Computed values

Task: estimate the MS-B86bl result for the (110) face of Nb₅W₃ (space group P4/mmm, No. 123) (11.4 Å film).
Answer: work function Φ 4.47 eV

As measured, Ni (fcc, Fm-3m) has a work function of 5.15 eV.
Task: estimate the LDA result for the (112̄0) face of hcp Ni (space group P6₃/mmc, No. 194) (3.7 Å film).
Answer: work function Φ 4.89 eV

Q: What does GAM give for a (110) thin film of Y₃ScIn₄ (about 10 Å thick, with Ga for the outermost In)?
A: The work function Φ is 3.37 eV.

Task: estimate the HISS result for the (100) surface of Ac2Cu2O5 (space group C2/m) (12.7 Å film).
Answer: work function Φ 4.18 eV

Q: What does BEEF-vdW give for the (110) face of Ca₂PtPd (space group Fm3̄m, No. 225) (9.7 Å film)?
A: The work function Φ is 3.28 eV.

Q: What does PBEsol give for a neutral selenium antisite on the chlorine site in a sheet of AsSeCl (36-atom cell) (remark: doubtful)?
A: The work function Φ is 5.90 eV.

Task: estimate the PBEsol+D3(BJ) result for tin incorporated on the bismuth sublattice in a sheet of SiBiTe₃ (25% Sn).
Answer: work function Φ 4.91 eV

Task: estimate the MS-PBEl result for the (100) face of YPt₂Cu (space group I4/mmm, No. 139) (10.2 Å film).
Answer: work function Φ 3.63 eV

Task: estimate the MS-PBEl result for an atomically thin sheet of TiF (space group R3̄m, No. 166) (4 layers).
Answer: work function Φ 3.86 eV

Q: What does PBEsol give for the (010) face of TiSiGe (space group Fdd2, No. 43) (10.8 Å film)?
A: The work function Φ is 4.01 eV.

Task: estimate the HSE06 result for the (100) surface of SrCu2AsSb (space group P4/nmm) (4.4 Å film).
Answer: work function Φ 4.08 eV

Experimentally, Al (fcc, Fm-3m) has a work function of 4.41 eV ((001) face).
Task: estimate the r2SCAN+D4 result for the (001) face of Al (space group P4₁32, No. 213) (5.2 Å film).
Answer: work function Φ 4.29 eV

Q: What does HSE06 give for the (010) face of ScPdAu₄ (space group C2/m, No. 12) (12.9 Å film)?
A: The work function Φ is 4.70 eV.

Q: What does HSE06 give for the (100) face of Ba₈Ca (space group I4/mmm, No. 139) (6.4 Å film)?
A: The work function Φ is 2.32 eV.

Measurements on Ag (Fm-3m) find a work function of 4.52 eV.
Q: What does HSE03 give for the (112̄0) face of 4H-Ag (7.2 Å film) (remark: doubtful)?
A: The work function Φ is 4.05 eV.

Q: What does r2SCAN give for the (100) face of RhPt₅ (space group Cmmm, No. 65) (9.7 Å film)?
A: The work function Φ is 5.64 eV.

Q: What does PBEsol give for a (11-20) film of MnCuGa (about 8 Å thick, with Li for the outermost Cu)?
A: The work function Φ is 3.88 eV.

Q: What does LDA give for the (010) face of Sc₆SiSe₃S₂ (space group C2/m, No. 12) (16.8 Å film)?
A: The work function Φ is 3.27 eV.

Task: estimate the PBEsol result for the (100) face of Al₂BP₂As (space group I4̄m2, No. 119) (5.5 Å film) (remark: doubtful).
Answer: work function Φ 5.12 eV

Q: What does r2SCAN give for the (001) face of LaAgZn₂ (space group Pnma, No. 62) (15.3 Å film)?
A: The work function Φ is 2.80 eV.

Task: estimate the LDA result for a (112̄0) thin film of WTi₂VC₄ (about 8 Å thick, with Nb for the outermost Ti).
Answer: work function Φ 4.31 eV

Q: What does HSE06 give for the (11-20) surface of ZrNb2WN4 (space group P3m1) (5.9 Å film)?
A: The work function Φ is 3.79 eV.

Task: estimate the HSE06 result for the (101) face of ZrNb₄Mn₅ (space group P4/mmm, No. 123) (6.0 Å film).
Answer: work function Φ 3.67 eV

Task: estimate the PBEsol result for the (11-20) surface of CrMo3C2N2 (space group P3m1) (4.2 Å film).
Answer: work function Φ 4.25 eV

Q: What does PBEsol give for the (010) face of double perovskite La₂NiRuO₆ (8.5 Å film) (remark: doubtful)?
A: The work function Φ is 4.38 eV.

Task: estimate the r2SCAN result for the (112̄0) face of PdAu₃In₃Sn₃ (space group P3m1, No. 156) (4.4 Å film).
Answer: work function Φ 4.23 eV

Q: What does PBEsol give for chlorine incorporated on the selenium sublattice (next to 1 Sn and 2 W) in a sheet of W₂SnS₄Se₂ (16.7% Cl) (remark: doubtful)?
A: The work function Φ is 4.96 eV.

Task: estimate the MGGAC result for the (010) face of LaPdCuSn₂ (space group P2₁/m, No. 11) (13.4 Å film).
Answer: work function Φ 4.21 eV

Q: What does r2SCAN give for the (101̄0) face of ordered K₂.₅Li₀.₅Sb (space group R3̄m, No. 166) (8.6 Å film)?
A: The work function Φ is 2.46 eV.

Q: What does r2SCAN give for the (100) surface of Pd5Au4Ag2 (space group P-1) (14.3 Å film)?
A: The work function Φ is 4.99 eV.

Q: What does HSE06 give for the (100) face of SrCu₂Si₂ (space group I4/mmm, No. 139) (4.1 Å film)?
A: The work function Φ is 3.41 eV.

Task: estimate the PBEsol result for an atomically thin sheet of In₃Se₄.
Answer: work function Φ 5.08 eV